First-principles data

Crystal; Space group; Method; Resistivity at 300 K of a square wire 8 nm wide in r2SCAN [μΩ cm]
HfGa2; Imma; r2SCAN; 51.9
HfTi2Os3; P4/mmm; r2SCAN; 25.8
cubic Laves phase ZrMo2; -; r2SCAN; 28.9
Y3MgN; Pm-3m; r2SCAN; 199.4
LiSrGa3; R-3m; r2SCAN; 52.7
LiScPd3; Cmmm; r2SCAN; 18.1
AcTcSi; P4/nmm; r2SCAN; 94.8
NaCa2N; P63/mmc; r2SCAN; 18.9
LiRu2Ir; P3m1; r2SCAN; 14.1
Ni2ZnAl; Fm-3m; r2SCAN; 15.7
ThB2C; Pmma; r2SCAN; 28.9
Sc2RuAg3; P4/mmm; r2SCAN; 13.4
Ti2TcH2; I4/mmm; r2SCAN; 26.3
ZrCuSiP; P4/nmm; r2SCAN; 49.1
HfCuSiAs; P4/nmm; r2SCAN; 44.0
Ti3Tc3BP2; P-62m; r2SCAN; 70.6
Nb3PdAu; I4mm; r2SCAN; 31.0
LaNi2Ge; R-3m; r2SCAN; 22.7
Li2PtSn; F-43m; r2SCAN; 20.8
NbW; Cmme; r2SCAN; 14.0
Li2ZnGa; F-43m; r2SCAN; 18.8
ZrBeC; P-6m2; r2SCAN; 46.0
HP-LaPdSn; -; r2SCAN; 41.5
ScPdZn; Cmcm; r2SCAN; 23.1
ZrNiSiH; P3m1; r2SCAN; 57.6
Pt4Zn2Si; P4/mmm; r2SCAN; 13.7
Ba2Au4H; P-6m2; r2SCAN; 45.0
NiAl2; Fm-3m; r2SCAN; 13.9
Ti2AlN; P63/mmc; r2SCAN; 29.3
YbZnGe; P63mc; r2SCAN; 42.2
Th2GeAs; R-3m; r2SCAN; 45.9
Pd3Be5; P4/mmm; r2SCAN; 23.8